Relaxed structures from a DFT study of Al on Si's site next to a vacancy of C in SiC (P63mc)

They can include metastable forms and reference structures, such as a clean host or a free molecule. Learned potentials proposed many of the starting structures, and made any amorphous part.

A periodic cell (AlC199Si199, charge -1), relaxed in HSE06:
399
Lattice="15.3638 0 0 -7.6819 13.3055 0 0 0 20.1123" pbc="T T T"
Si 9.218 0.002 0
Si 12.29 0.002 0
Si 10.754 2.662 0
Si -3.073 5.322 0.001
Si 9.218 5.322 0.001
Si -4.609 7.983 0.002
Si -1.537 7.984 0.001
Si 1.536 7.985 0.001
Si 4.609 7.985 0.001
Si 7.682 7.984 0.001
Si -6.146 10.646 0
Si -3.073 10.646 0
Si 0 10.646 0.001
Si 3.072 10.646 0.003
Si 6.145 10.646 0.001
C -0.002 0.006 1.88
C 3.072 0.009 1.877
C 6.147 0.006 1.88
C 9.219 0.004 1.885
C 12.29 0.004 1.885
C -1.538 2.666 1.883
C 1.532 2.672 1.872
C 4.613 2.672 1.872
C 7.683 2.666 1.883
C 10.754 2.665 1.885
C -3.073 5.326 1.886
C -0.002 5.329 1.882
C 3.072 5.33 1.88
C 6.147 5.329 1.882
C 9.218 5.326 1.886
C -4.609 7.987 1.886
C -1.538 7.988 1.886
C 1.535 7.989 1.887
C 4.61 7.989 1.887
C 7.683 7.988 1.886
C -6.146 10.649 1.882
C -3.073 10.649 1.882
C 0 10.649 1.885
C 3.072 10.648 1.889
C 6.145 10.649 1.885
Si 0 1.78 2.51
Si 3.072 1.791 2.495
Si 6.145 1.78 2.51
Si 9.218 1.778 2.515
Si 12.291 1.778 2.515
Si -1.536 4.44 2.515
Si 1.535 4.445 2.508
Si 4.61 4.445 2.508
Si 7.681 4.44 2.515
Si 10.754 4.439 2.516
Si -3.073 7.101 2.517
Si -0.002 7.103 2.516
Si 3.072 7.104 2.515
Si 6.147 7.103 2.516
Si 9.218 7.101 2.517
Si -4.609 9.763 2.515
Si -1.538 9.764 2.517
Si 1.534 9.764 2.52
Si 4.611 9.764 2.52
Si 7.683 9.764 2.517
Si -6.146 12.425 2.508
Si -3.073 12.425 2.508
Si -0.001 12.423 2.514
Si 3.072 12.423 2.517
Si 6.146 12.423 2.514
C 0.001 1.783 4.399
C 3.072 1.808 4.368
C 6.144 1.783 4.399
C 9.217 1.779 4.406
C 12.291 1.779 4.406
C -1.537 4.442 4.406
C 7.682 4.442 4.406
C 10.754 4.44 4.407
C 1.534 4.454 4.396
C 4.611 4.454 4.396
C -3.074 7.102 4.407
C -0.003 7.108 4.407
C 3.072 7.11 4.406
C 6.148 7.108 4.407
C 9.219 7.102 4.407
C -4.609 9.764 4.401
C -1.541 9.768 4.405
C 1.533 9.768 4.413
C 4.612 9.768 4.413
C 7.686 9.768 4.405
C -6.145 12.431 4.391
C -3.074 12.431 4.391
C 0 12.425 4.402
C 3.072 12.425 4.407
C 6.145 12.425 4.402
Si 0.002 0.005 5.021
Si 3.072 0.035 4.99
Si 6.143 0.005 5.021
Si 9.216 0.005 5.029
Si 12.293 0.005 5.029
Si -1.534 2.666 5.027
Si 1.538 2.679 5.012
Si 4.607 2.679 5.012
Si 7.679 2.666 5.027
Si 10.754 2.665 5.029
Si -3.073 5.328 5.029
Si -0.002 5.334 5.027
Si 3.073 5.335 5.024
Si 6.147 5.334 5.027
Si 9.218 5.328 5.029
Si -4.609 7.993 5.029
Si -1.541 7.997 5.03
Si 1.534 7.994 5.031
Si 4.611 7.994 5.031
Si 7.686 7.997 5.03
Si -6.135 10.661 5.032
Si -3.083 10.661 5.032
Si -0.009 10.655 5.036
Si 3.072 10.653 5.034
Si 6.154 10.655 5.036
C 3.072 0.093 6.828
C 0.001 0.003 6.899
C 6.144 0.003 6.899
C 9.216 0.004 6.913
C 12.292 0.004 6.913
C -1.536 2.665 6.912
C 1.531 2.693 6.89
C 4.614 2.693 6.89
C 7.681 2.665 6.912
C 10.754 2.663 6.914
C -3.074 5.326 6.914
C -0.006 5.338 6.912
C 3.072 5.339 6.909
C 6.151 5.338 6.912
C 9.219 5.326 6.914
C -4.609 7.99 6.913
C -1.547 7.999 6.916
C 1.532 7.996 6.917
C 4.613 7.996 6.917
C 7.692 7.999 6.916
C -6.13 10.664 6.906
C -3.089 10.664 6.906
C -0.016 10.658 6.926
C 3.072 10.654 6.921
C 6.161 10.658 6.926
Si 1.528 0.919 7.516
Si 4.617 0.919 7.516
Si 7.674 0.885 7.543
Si 10.754 0.886 7.543
Si 13.835 0.885 7.543
Si 9.216 3.549 7.542
Si 12.292 3.549 7.542
Si -0.001 3.562 7.537
Si 3.072 3.56 7.531
Si 6.146 3.562 7.537
Si -1.542 6.223 7.543
Si 1.534 6.22 7.541
Si 4.611 6.22 7.541
Si 7.687 6.223 7.543
Si 10.754 6.215 7.543
Si -3.087 8.899 7.543
Si -0.01 8.882 7.546
Si 3.073 8.879 7.544
Si 6.155 8.882 7.546
Si 9.232 8.899 7.543
Si 1.526 11.537 7.547
Si 4.619 11.537 7.547
Si -4.61 11.66 7.547
Si -1.576 11.539 7.557
Si 7.721 11.539 7.557
C 1.472 0.919 9.373
C 4.673 0.919 9.373
C 7.684 0.871 9.435
C 10.754 0.877 9.436
C 13.824 0.871 9.435
C 9.216 3.538 9.434
C 12.293 3.538 9.434
C -0.004 3.559 9.429
C 3.072 3.553 9.422
C 6.149 3.559 9.429
C -1.543 6.214 9.436
C 1.534 6.215 9.433
C 4.611 6.215 9.433
C 7.688 6.214 9.436
C 10.754 6.189 9.437
C -3.095 8.856 9.435
C -0.012 8.873 9.438
C 3.073 8.872 9.436
C 6.158 8.873 9.438
C 9.24 8.857 9.435
C 1.511 11.526 9.44
C 4.634 11.526 9.44
C -1.654 11.52 9.455
C 7.799 11.52 9.455
Al -4.61 13.21 9.903
Si 0.026 0.002 10.046
Si 6.119 0.002 10.046
Si 1.537 2.647 10.034
Si 4.608 2.647 10.034
Si -1.529 2.65 10.05
Si 7.674 2.65 10.05
Si 3.072 5.32 10.048
Si 10.754 2.652 10.054
Si -0.002 5.324 10.053
Si 6.147 5.324 10.053
Si 9.216 5.311 10.056
Si 12.293 5.311 10.056
Si -1.545 7.988 10.061
Si 1.531 7.988 10.055
Si 4.614 7.988 10.055
Si 7.69 7.988 10.061
Si 10.754 7.956 10.061
Si -0.057 10.642 10.064
Si 3.072 10.643 10.057
Si 6.202 10.643 10.064
Si 1.532 13.301 10.056
Si 4.613 13.301 10.056
Si -5.98 10.582 10.16
Si -3.239 10.582 10.16
C 1.54 2.645 11.928
C 4.605 2.645 11.928
C 7.678 2.652 11.939
C 10.754 2.653 11.941
C 13.83 2.652 11.939
C 0.002 5.314 11.94
C 3.072 5.316 11.936
C 6.143 5.314 11.94
C 9.217 5.312 11.944
C 12.292 5.312 11.944
C -1.537 7.974 11.949
C 1.535 7.98 11.942
C 4.61 7.98 11.942
C 7.682 7.974 11.949
C -0.008 10.638 11.949
C 3.072 10.641 11.942
C 6.153 10.638 11.949
C -4.609 13.245 11.948
C -7.674 13.295 11.942
C -1.545 13.295 11.942
C 1.534 13.298 11.944
C 4.611 13.298 11.944
C 10.754 7.97 11.953
C -3.063 10.613 12.02
C 9.208 10.613 12.02
Si 3.072 1.723 12.533
Si 0.006 1.761 12.563
Si 6.138 1.761 12.562
Si 9.215 1.767 12.568
Si 12.293 1.767 12.568
Si -1.533 4.425 12.567
Si 1.54 4.417 12.56
Si 4.605 4.417 12.56
Si 7.678 4.425 12.567
Si 10.754 4.426 12.57
Si -3.072 7.085 12.577
Si 0.001 7.087 12.57
Si 3.073 7.09 12.566
Si 6.144 7.087 12.57
Si 9.217 7.085 12.577
Si -4.609 9.738 12.619
Si -1.529 9.743 12.596
Si 7.674 9.743 12.596
Si 1.534 9.755 12.568
Si 4.611 9.755 12.568
Si -6.135 12.405 12.583
Si -3.084 12.405 12.583
Si -0.009 12.415 12.569
Si 3.072 12.415 12.57
Si 6.154 12.415 12.569
C 3.072 1.76 14.447
C 0 1.766 14.459
C 6.144 1.766 14.459
C 9.218 1.769 14.461
C 12.291 1.769 14.461
C -1.535 4.428 14.461
C 1.538 4.426 14.456
C 4.607 4.426 14.456
C 7.68 4.428 14.461
C 10.754 4.429 14.463
C -3.071 7.088 14.47
C 0.002 7.088 14.463
C 3.072 7.09 14.46
C 6.143 7.088 14.463
C 9.216 7.088 14.47
C -4.609 9.741 14.5
C -1.527 9.743 14.485
C 7.672 9.743 14.485
C 1.537 9.753 14.463
C 4.608 9.753 14.463
C -6.151 12.406 14.48
C -3.068 12.406 14.48
C 0 12.412 14.465
C 3.072 12.414 14.464
C 6.145 12.412 14.465
Si 1.541 2.649 15.072
Si 4.604 2.649 15.072
Si 7.679 2.653 15.08
Si 10.754 2.655 15.082
Si 13.83 2.654 15.08
Si 0.003 5.313 15.079
Si 3.073 5.314 15.076
Si 6.142 5.313 15.079
Si 9.217 5.314 15.084
Si 12.292 5.314 15.084
Si -1.533 7.973 15.092
Si 1.537 7.978 15.081
Si 4.608 7.978 15.081
Si 7.678 7.973 15.092
Si 10.754 7.97 15.098
Si -3.068 10.635 15.096
Si 0.003 10.639 15.09
Si 3.072 10.64 15.083
Si 6.142 10.639 15.09
Si 9.213 10.635 15.096
Si -4.609 13.296 15.081
Si -1.538 13.298 15.086
Si 1.535 13.3 15.082
Si 4.61 13.3 15.082
Si 7.683 13.298 15.086
C 1.537 2.657 16.963
C 4.608 2.657 16.963
C 7.682 2.657 16.967
C 10.754 2.657 16.969
C 13.827 2.657 16.967
C 0.001 5.318 16.967
C 3.072 5.319 16.965
C 6.144 5.318 16.967
C 9.218 5.317 16.971
C 12.291 5.317 16.971
C -1.536 7.976 16.977
C 1.537 7.981 16.969
C 4.608 7.981 16.969
C 7.681 7.976 16.977
C 10.754 7.974 16.981
C -3.071 10.639 16.981
C 0.002 10.642 16.976
C 3.072 10.642 16.971
C 6.143 10.642 16.976
C 9.216 10.639 16.981
C -4.609 13.302 16.971
C -1.534 13.303 16.973
C 1.537 13.303 16.97
C 4.608 13.303 16.97
C 7.679 13.303 16.973
Si 1.536 0.884 17.595
Si 4.609 0.884 17.595
Si 7.682 0.885 17.598
Si 10.754 0.884 17.598
Si 13.827 0.885 17.598
Si 0.001 3.544 17.593
Si 3.072 3.545 17.591
Si 6.144 3.544 17.593
Si 9.218 3.544 17.598
Si 12.291 3.544 17.598
Si -1.536 6.204 17.6
Si 1.536 6.207 17.595
Si 4.609 6.207 17.595
Si 7.681 6.204 17.6
Si 10.754 6.202 17.603
Si -3.073 8.865 17.605
Si 0 8.868 17.601
Si 3.072 8.869 17.599
Si 6.145 8.868 17.601
Si 9.218 8.865 17.605
Si -4.609 11.529 17.601
Si -1.536 11.53 17.602
Si 1.537 11.53 17.601
Si 4.608 11.53 17.601
Si 7.68 11.53 17.602
C 1.535 0.889 19.486
C 4.61 0.889 19.486
C 7.683 0.888 19.49
C 10.754 0.888 19.49
C 13.826 0.888 19.49
C 9.219 3.548 19.49
C 12.29 3.548 19.49
C -0.002 3.55 19.484
C 3.072 3.55 19.484
C 6.147 3.55 19.484
C -1.537 6.209 19.491
C 1.536 6.211 19.488
C 4.609 6.211 19.488
C 7.682 6.209 19.491
C 10.754 6.207 19.494
C -3.073 8.87 19.494
C 0 8.871 19.492
C 3.073 8.871 19.491
C 6.145 8.871 19.492
C 9.218 8.87 19.494
C -4.609 11.532 19.491
C -1.536 11.533 19.492
C 1.537 11.533 19.493
C 4.608 11.533 19.493
C 7.68 11.533 19.492
Si -0.001 0.003 20.11
Si 3.072 0.003 20.107
Si 6.146 0.003 20.11
Si -1.537 2.663 20.11
Si 1.534 2.665 20.104
Si 4.611 2.665 20.104
Si 7.682 2.663 20.11
Si -0.001 5.324 20.11
Si 3.072 5.324 20.107
Si 6.146 5.324 20.11

A periodic cell (AlC199Si199, charge +1), relaxed in DD-r2SCAN (15.1% exact exchange):
399
Lattice="15.3472 0 0 -7.6736 13.291 0 0 0 20.0951" pbc="T T T"
Si 3.069 0 -0.002
Si 6.139 0 -0.002
Si 9.208 0 -0.002
Si -1.535 2.658 0.008
Si -1.535 7.975 -0.002
Si -3.07 10.633 -0.002
Si 0 10.633 -0.002
C 3.07 0 1.884
C 6.139 0 1.884
C 9.208 0 1.884
C -1.535 2.658 1.904
C 1.54 2.66 1.879
C 4.606 2.659 1.882
C 7.672 2.659 1.882
C 10.738 2.66 1.879
C 0.003 5.321 1.879
C 3.07 5.317 1.882
C 6.139 5.317 1.882
C 9.207 5.317 1.882
C 12.274 5.321 1.879
C -4.606 7.976 1.882
C -1.535 7.975 1.884
C 1.536 7.976 1.882
C 4.604 7.975 1.882
C 7.673 7.975 1.882
C -6.139 10.631 1.882
C -3.07 10.633 1.884
C 0 10.633 1.884
C 3.069 10.631 1.882
C 6.139 10.632 1.882
C 4.602 13.286 1.879
C 7.675 13.286 1.879
Si 0.016 1.763 2.51
Si 3.074 1.773 2.509
Si 6.139 1.773 2.509
Si 9.204 1.773 2.509
Si 12.261 1.763 2.51
Si -1.535 4.449 2.51
Si 1.536 4.431 2.505
Si 4.605 4.431 2.508
Si 7.672 4.431 2.508
Si 10.741 4.431 2.505
Si -3.072 7.092 2.509
Si 0.002 7.092 2.509
Si 3.07 7.089 2.508
Si 6.139 7.089 2.509
Si 9.207 7.089 2.508
Si -4.605 9.747 2.509
Si -1.535 9.748 2.51
Si 1.535 9.747 2.509
Si 4.604 9.746 2.508
Si 7.673 9.746 2.508
Si -6.137 12.401 2.509
Si -3.069 12.405 2.51
Si -0.001 12.405 2.51
Si 3.067 12.401 2.509
Si 6.139 12.404 2.505
C 0.079 1.727 4.389
C 12.198 1.727 4.389
C 3.086 1.773 4.403
C 6.139 1.772 4.402
C 9.191 1.773 4.403
C 1.534 4.431 4.4
C 4.605 4.431 4.402
C 7.672 4.431 4.402
C 10.743 4.431 4.4
C -1.535 4.522 4.389
C -3.079 7.103 4.403
C 0.009 7.103 4.403
C 3.07 7.089 4.402
C 6.139 7.089 4.401
C 9.207 7.089 4.402
C -4.604 9.747 4.402
C -1.535 9.749 4.402
C 1.534 9.747 4.402
C 4.604 9.746 4.402
C 7.673 9.746 4.402
C -6.131 12.39 4.403
C -3.068 12.404 4.402
C -0.002 12.404 4.402
C 3.061 12.39 4.403
C 6.139 12.405 4.4
Al -1.535 2.658 4.861
Si 6.139 0 5.02
Si 1.547 2.652 5.001
Si 4.61 2.659 5.017
Si 7.667 2.659 5.017
Si 10.73 2.652 5.001
Si -3.07 5.331 5.001
Si 0 5.331 5.001
Si 3.07 5.317 5.016
Si 6.139 5.318 5.019
Si 9.207 5.317 5.016
Si -4.608 7.98 5.017
Si -1.535 7.978 5.017
Si 1.538 7.98 5.017
Si 4.605 7.974 5.019
Si 7.672 7.974 5.019
Si -6.137 10.627 5.017
Si -3.07 10.633 5.02
Si 0 10.633 5.02
Si 3.066 10.627 5.017
Si 6.139 10.632 5.016
Si -7.662 13.284 5.001
Si -4.602 13.29 5.017
Si 1.532 13.29 5.017
Si 4.592 13.284 5.001
C 0.001 0.015 6.899
C 3.069 0.001 6.906
C 6.139 0 6.906
C 9.209 0.001 6.906
C 12.276 0.015 6.899
C 1.522 2.65 6.899
C 10.755 2.65 6.899
C 4.602 2.657 6.906
C 7.675 2.657 6.906
C -3.056 5.31 6.899
C -0.014 5.31 6.899
C 3.068 5.316 6.906
C 6.139 5.317 6.907
C 9.209 5.316 6.906
C -4.602 7.974 6.906
C -1.535 7.974 6.906
C 1.532 7.974 6.906
C 4.604 7.975 6.907
C 7.673 7.975 6.907
C -6.139 10.636 6.906
C -3.07 10.633 6.906
C 0 10.633 6.906
C 3.069 10.636 6.906
C 6.139 10.635 6.906
Si 1.544 0.881 7.541
Si 4.606 0.884 7.536
Si 7.671 0.884 7.536
Si 10.733 0.881 7.541
Si 6.139 3.548 7.539
Si 3.078 3.552 7.541
Si 9.199 3.552 7.541
Si -1.535 6.214 7.541
Si 1.546 6.206 7.541
Si 4.606 6.204 7.536
Si 7.671 6.204 7.536
Si 10.731 6.206 7.541
Si -3.069 8.863 7.536
Si -0.001 8.863 7.536
Si 3.072 8.859 7.539
Si 6.139 8.858 7.536
Si 9.205 8.859 7.539
Si -4.602 11.519 7.536
Si -1.535 11.519 7.535
Si 1.532 11.519 7.536
Si 4.606 11.508 7.541
Si 7.671 11.508 7.541
Si 13.812 0.8 7.574
Si 0.074 3.587 7.574
Si 12.203 3.587 7.574
C 1.537 0.885 9.426
C 4.604 0.886 9.426
C 7.673 0.886 9.426
C 10.741 0.885 9.426
C 13.812 0.891 9.426
C -0.004 3.542 9.426
C 3.068 3.544 9.426
C 6.139 3.545 9.426
C 9.209 3.544 9.426
C 12.281 3.542 9.425
C -1.535 6.205 9.426
C 1.534 6.202 9.426
C 4.603 6.202 9.426
C 7.674 6.202 9.426
C 10.743 6.202 9.426
C -3.07 8.861 9.426
C 0 8.861 9.426
C 3.07 8.861 9.426
C 6.139 8.862 9.426
C 9.207 8.861 9.426
C -4.604 11.519 9.426
C -1.535 11.519 9.425
C 1.534 11.519 9.426
C 4.604 11.52 9.426
C 7.673 11.52 9.426
Si 6.139 -0.001 10.049
Si 4.607 2.657 10.05
Si 7.67 2.657 10.05
Si 6.139 5.317 10.05
Si -4.604 7.978 10.05
Si 1.534 7.978 10.05
Si 4.604 7.975 10.05
Si 7.673 7.975 10.05
Si -6.136 10.631 10.05
Si -3.069 10.634 10.049
Si -0.001 10.634 10.049
Si 3.066 10.631 10.05
Si 1.546 2.65 10.055
Si 10.731 2.65 10.055
Si -1.535 2.658 10.06
Si -3.068 5.331 10.055
Si -0.002 5.331 10.055
Si 3.071 5.318 10.052
Si 9.206 5.318 10.052
Si -1.535 7.982 10.051
Si 6.139 10.63 10.052
Si -7.66 13.285 10.055
Si -4.598 13.288 10.051
Si 1.528 13.288 10.051
Si 4.59 13.285 10.055
C -0.001 0.001 11.931
C 3.069 0 11.931
C 6.139 0 11.931
C 9.208 0 11.931
C 12.278 0.001 11.931
C -1.535 2.658 11.929
C 1.533 2.659 11.931
C 4.604 2.659 11.931
C 7.674 2.659 11.931
C 10.744 2.659 11.931
C -3.069 5.315 11.931
C -0.001 5.315 11.931
C 3.069 5.317 11.932
C 6.139 5.317 11.931
C 9.208 5.317 11.932
C -4.604 7.975 11.931
C -1.535 7.975 11.931
C 1.535 7.975 11.931
C 4.604 7.975 11.931
C 7.673 7.975 11.931
C -6.139 10.633 11.931
C -3.07 10.633 11.931
C 0 10.633 11.931
C 3.069 10.633 11.931
C 6.139 10.633 11.932
Si 0.001 1.771 12.565
Si 3.072 1.771 12.563
Si 6.139 1.772 12.562
Si 9.206 1.771 12.563
Si 12.276 1.771 12.565
Si -1.535 4.432 12.565
Si 1.537 4.432 12.563
Si 4.605 4.431 12.562
Si 7.672 4.431 12.562
Si 10.741 4.432 12.563
Si -3.07 7.091 12.563
Si 0 7.091 12.563
Si 3.07 7.09 12.562
Si 6.139 7.089 12.562
Si 9.207 7.09 12.562
Si -4.604 9.747 12.562
Si -1.535 9.748 12.562
Si 1.534 9.747 12.562
Si 4.603 9.746 12.562
Si 7.674 9.746 12.562
Si -6.137 12.404 12.563
Si -3.069 12.405 12.562
Si -0.001 12.405 12.562
Si 3.067 12.404 12.563
Si 6.139 12.403 12.563
C -0.001 1.773 14.45
C 3.069 1.773 14.449
C 6.139 1.772 14.449
C 9.209 1.773 14.449
C 12.278 1.773 14.45
C -1.535 4.43 14.45
C 1.534 4.43 14.449
C 4.604 4.431 14.449
C 7.673 4.431 14.449
C 10.743 4.43 14.449
C -3.07 7.088 14.449
C 0 7.088 14.449
C 3.069 7.089 14.449
C 6.139 7.089 14.449
C 9.208 7.089 14.449
C -4.604 9.747 14.449
C -1.535 9.747 14.45
C 1.534 9.747 14.449
C 4.604 9.747 14.449
C 7.673 9.747 14.449
C -6.14 12.405 14.449
C -3.07 12.405 14.45
C 0 12.405 14.45
C 3.07 12.405 14.449
C 6.139 12.405 14.449
Si 0 0 15.073
Si 3.069 0 15.072
Si 6.139 0 15.072
Si 9.208 0 15.072
Si 12.278 0 15.073
Si -1.535 2.658 15.074
Si 1.535 2.659 15.073
Si 4.604 2.659 15.072
Si 7.673 2.659 15.072
Si 10.742 2.659 15.073
Si -3.07 5.317 15.073
Si 0 5.317 15.073
Si 3.07 5.317 15.072
Si 6.139 5.317 15.072
Si 9.207 5.317 15.072
Si -4.605 7.975 15.072
Si -1.535 7.975 15.072
Si 1.535 7.975 15.072
Si 4.604 7.975 15.072
Si 7.673 7.975 15.072
Si -6.139 10.633 15.072
Si -3.07 10.633 15.072
Si 0 10.633 15.072
Si 3.069 10.633 15.072
Si 6.139 10.632 15.072
C -0.001 0.001 16.955
C 3.069 0 16.954
C 6.139 0 16.955
C 9.208 0 16.954
C 12.278 0.001 16.955
C -1.535 2.658 16.956
C 1.534 2.659 16.955
C 4.604 2.658 16.954
C 7.673 2.658 16.954
C 10.743 2.659 16.955
C -3.07 5.316 16.955
C 0 5.316 16.955
C 3.069 5.317 16.954
C 6.139 5.317 16.954
C 9.208 5.317 16.954
C -4.604 7.975 16.954
C -1.535 7.975 16.954
C 1.534 7.975 16.954
C 4.604 7.975 16.954
C 7.673 7.975 16.954
C -6.139 10.633 16.954
C -3.07 10.633 16.955
C 0 10.633 16.955
C 3.069 10.633 16.954
C 6.139 10.633 16.954
Si 1.535 0.886 17.583
Si 4.604 0.886 17.583
Si 7.673 0.886 17.583
Si 10.742 0.886 17.583
Si 13.812 0.887 17.586
Si -0.001 3.544 17.586
Si 3.07 3.545 17.582
Si 6.139 3.545 17.583
Si 9.207 3.545 17.582
Si 12.278 3.544 17.585
Si -1.535 6.203 17.583
Si 1.535 6.203 17.582
Si 4.604 6.203 17.583
Si 7.673 6.203 17.583
Si 10.742 6.203 17.582
Si -3.07 8.861 17.583
Si 0 8.861 17.583
Si 3.069 8.861 17.583
Si 6.139 8.861 17.583
Si 9.208 8.861 17.583
Si -4.604 11.519 17.583
Si -1.535 11.519 17.584
Si 1.534 11.519 17.583
Si 4.604 11.518 17.582
Si 7.673 11.518 17.582
C 1.535 0.886 19.473
C 4.604 0.886 19.473
C 7.673 0.886 19.473
C 10.742 0.886 19.473
C 13.812 0.887 19.477
C -0.001 3.544 19.477
C 3.07 3.545 19.471
C 6.139 3.545 19.472
C 9.207 3.545 19.471
C 12.278 3.544 19.477
C -1.535 6.203 19.473
C 1.535 6.203 19.471
C 4.604 6.203 19.472
C 7.673 6.203 19.472
C 10.742 6.203 19.471
C -3.07 8.861 19.473
C 0 8.861 19.473
C 3.069 8.861 19.472
C 6.139 8.861 19.472
C 9.208 8.861 19.472
C -4.604 11.519 19.473
C -1.535 11.519 19.474
C 1.534 11.519 19.473
C 4.604 11.518 19.471
C 7.673 11.518 19.471
Si 1.537 2.659 20.091
Si 4.604 2.659 20.092
Si 7.673 2.659 20.092
Si 10.741 2.659 20.091
Si -3.071 5.318 20.091
Si 0.001 5.318 20.091
Si 3.07 5.317 20.092
Si 6.139 5.317 20.092
Si 9.207 5.317 20.092
Si -4.605 7.975 20.092
Si 1.535 7.975 20.092
Si 4.604 7.975 20.092
Si 7.673 7.975 20.092
Si -6.139 10.632 20.092
Si 3.069 10.632 20.092
Si 6.139 10.632 20.092
Si -7.673 13.289 20.091
Si 4.603 13.289 20.091
